First-principles data

ZrNbCN (Pmmm), 3 + 3 superlattice by PBE => avg. distance from C to its 6 NNs 2.269 Å